Cu3Sn2S2 (R-3m, rhombohedral), keeping the Pd3Sn2S2 lattice by LDA (remark: doubtful) -> electronic DOS in a window of about ±0.2 eV centered on the Fermi energy 0.455 states/eV per atom
Mg2CuAu4 (I4/mmm, tetragonal) by HSEsol -> volume 17.4 Å3/atom
magnesium boronitride (Mg3BN3) (P4/mmm, tetragonal) by r2SCAN (remark: doubtful) -> hole eff. mass (directional harmonic avg.) 0.821 m0
MoW3N4 (Amm2, orthorhombic) by vdW-DF-cx -> electronic DOS in a window of about ±0.2 eV centered on the Fermi energy 0.501 states/eV per atom
Mg2LaCdP3 (P63/mmc), on the lattice of Mg2LaZnP3 by PET-MAD-S 1.6 (machine-learned potential) (remark: without LO-TO splitting) -> highest optical phonon frequency at Γ 372 cm-1
tritin tetranitride (Sn3N4) (R-3m, rhombohedral) by RPA@r2SCAN -> E_form 0.40 eV/atom
Pd3Au (I4/mmm), at 2 GPa by HISS (remark: doubtful: it relaxed to a cell whose proportions differ from the given one's by over 8%) -> electronic DOS in a window of about ±0.2 eV centered on the Fermi energy 0.658 states/eV per atom, mean Fermi velocity ⟨v_F⟩ 5.293 10⁵ m/s
Hg3Mg2Zn2Se7 (P1, triclinic) by LDA -> theoretical energy band gap 0.38 eV
Mg2SiTe3Se (Cm, monoclinic) by r2SCAN -> average nearest-neighbor distance for selenium atoms 2.295 Å, average nearest-neighbor distance for tellurium atoms 2.515 Å
W2VC2Si (Amm2, orthorhombic) by PBEsol -> bulk elastic modulus 272 GPa
BaCu2Al (R-3m, rhombohedral) by r2SCAN -> volume 23.0 Å3/atom
TiSi3O8 (P2/m) by r2SCAN -> Debye temperature from elastic wave velocities 1083 K
MgZnCd2Te4 (Cm), +3% biaxial strain in the (010) plane by PET-MAD-S 1.6 (machine-learned potential) -> E(ε) − E(0) 12.90 meV/atom, average in-plane stress (tensile positive) 2.056 GPa
TiWCu (P4/nmm, tetragonal) by r2SCAN -> ab-plane electron-phonon resistivity at room temperature 11.78 micro-ohm cm, phonon-limited resistivity along the c axis at room temperature 23.97 micro-ohm cm, electron-phonon coupling strength λ 0.270, conduction-electron mean free path at room temperature 9.454 nm
Pd3PtPb4 (Pm, monoclinic) by PET-MAD-S 1.6 (machine-learned potential) -> min. optical phonon freq. at Γ (imag. as negative) 50.08 cm-1
BaPt3 (R-3m, rhombohedral) by LDA (remark: doubtful: it includes the strain energy of another functional's geometry) -> E_form -0.52 eV/atom
Zr4NiCu (Cmmm, orthorhombic), keeping the Zr4PdCu lattice by PBEsol -> electronic DOS in a window of about ±0.2 eV centered on the Fermi energy 0.807 states/eV per atom
Ga2Sb (P63/mmc, hexagonal), uniaxial [0001] strain of -1.2% by r2SCAN (remark: doubtful) -> min. optical phonon freq. at Γ (imag. as negative) -53.81 cm-1
Fe6PbSi (P4/mmm, tetragonal) by r2SCAN (remark: doubtful: it relaxed to a cell whose proportions differ from the given one's by over 8%) -> bulk elastic modulus 146 GPa
MoCoNi2Al2 (I4/mmm, tetragonal) by r2SCAN (remark: doubtful) -> volume 12.1 Å3/atom
HfTi2Sn (Pmmm, orthorhombic) by PBEsol -> polycrystalline Poisson's ratio ν (Hill average) 0.290, polycrystalline longitudinal sound velocity 4.710 km s⁻¹, polycrystalline shear wave velocity 2.563 km s⁻¹, Debye temperature from elastic wave velocities 320.7 K
SrYO4 (Cm, monoclinic) by HSE06 -> E_form -2.26 eV/atom
strontium monotelluride (SrTe) (P63/mmc, hexagonal), 3 GPa by LDA -> min. optical phonon freq. at Γ (imag. as negative) 93.45 cm-1
FePd7 (Fm-3m, cubic) by HSE06 -> volume 14.7 Å3/atom